DFT results

Task: estimate the r2SCAN result for Ti₂W₅ (R-3m, #166).
Answer: bulk modulus 248 GPa

Task: estimate the r2SCAN+rVV10 shifted to the HSE06 gap result for C₅H₁₃ClN₂O (P2₁, #4).
Answer: onset of direct absorption at 1 per μm 6.83 eV, computed onset above band gap 0.07 eV, onset of direct absorption at 10 per μm 7.16 eV, direct absorption at 589 nm 0.00 per μm and efficiency of an ideal solar cell 0.5 μm thick by direct absorption 0.0 %

Task: estimate the r2SCAN result for Hf(SO₄)₂ (Pnma, #62).
Answer: mean Bader charge (Hf) 2.91 e, mean Bader charge (S) 4.17 e and mean Bader charge (O) -1.41 e

Task: estimate the r2SCAN result for Th3Au2Si4 (C2/m).
Answer: mean Bader basin volume (Th) 22.9 Å³, mean Bader basin volume (Au) 25.1 Å³ and mean Bader basin volume (Si) 18.9 Å³

Task: estimate the r2SCAN result for the Mössbauer hyperfine parameters of 99Ru in Sc₂ZrRu₃Si₃ (Amm2, #38).
Answer: mean isomer shift against Ru metal -0.26 mm/s

Task: estimate the r2SCAN result for Y₂RhAu (Amm2, #38).
Answer: unscreened plasma energy of free electrons 4.18 eV, least unscreened plasma energy over polarisations 3.38 eV, lowest plasmon 12.00 eV, plasmonic quality −ε1/ε2 at 633 nm 0.09, sunlight absorbed by an opaque piece 41 % and daylight through a 10 nm film 27 %

Q: What does r2SCAN give for Mg₈In₅Ga (I-4, #82)?
A: The colour CIELAB (L*) is 93, the colour CIELAB (a*) is 0.00, the colour CIELAB (b*) is 0.00 and the colour CIELAB (C*) is 0.00.

Task: estimate the r2SCAN+rVV10 result for Cs₄PuCl₇ (C2/m, #12).
Answer: mean electron effective mass 11.00 electron masses

Task: estimate the r2SCAN result for Y₃CuAg (Cmcm, #63).
Answer: states at the Fermi level 0.57 per eV per atom

Task: estimate the r2SCAN result for YPtCuSi2 (I-4m2).
Answer: electrons per atom (filled shells, Si 3p) 3.1 and band centre from the Fermi level (filled shells, Si 3p) -3.97 eV

Q: What does r2SCAN give for Ba₂MgAg₄Zn₃ (P-4m2, #115)?
A: The interband ε2 (3 eV) is 3.8 and the interband ε2 (5 eV) is 3.3.

Q: What does r2SCAN give for Cu₂Zn (Cmcm, #63)?
A: The permittivity at 633 nm (ε1) is -22 and the permittivity at 633 nm (ε2) is 6.5.